First-principles data

According to DFT (PBEsol), the band of the antisymmetric Si-O stretch of O bonded to two Si (mixed with the rock of CH3 bonded to N; one mode per cell) at the reacting site after the step O-H* + SiMe2(NMe2)2 → O-SiMe(NMe2)2* + CH4 on α-cristobalite SiO<sub>2</sub>(101) surface with 4.9 single silanol groups per nm² (1.6 nm² cell) (remark: the product may have lower forms) has a mean internuclear distance r of the bonds taking part in the stretch of 1.628 Å.

At the DFT (PBEsol) level, the band of the symmetric N-H stretch of weakly hydrogen-bonded NH2 bonded to Si (4 modes per cell) at the reacting site before the step N-MoF5* + N2H4 → N-MoF4(NHNH2)* + HF (earlier: MoF6 binds at N-H and loses F as HF; one surface proton had also moved) on β-Si<sub>3</sub>N<sub>4</sub>(0001) surface terminated with 6.0 NH<sub>2</sub> and 6.0 NH per nm² (1.5 nm² cell) shows a mean internuclear distance r of the bonds taking part in the stretch of 1.023 Å.

According to r2SCAN+rVV10, the band of the Si-H stretch of SiH bonded to three Si (4 modes per cell) on fully passivated Si(100)-2×1 with one NH<sub>2</sub> on each dimer atom along one side of the row and one H on each along the other (1.2 nm² cell) has a mean internuclear distance r of the bonds taking part in the stretch of 1.498 Å and a Cartesian interatomic force constant along the bond of 15.5 eV/Å².

According to rev-vdW-DF2, the band of the C-C stretch of CH bonded to two C and Hf (mixed with the bend of CH bonded to two C and Hf; the 4th highest in wavenumber of 4 such; one mode per cell) at the reacting site after the step O-H* + Hf(MeCp)2Me(OMe) → O-Hf(MeCp)2(OMe)* + CH4 on hydroxylated α-Al2O3(0001), with 15.3 bridging OH per nm² (1.4 nm² cell) (remark: the product may have lower forms) has a mean internuclear distance r of the bonds taking part in the stretch of 1.419 Å.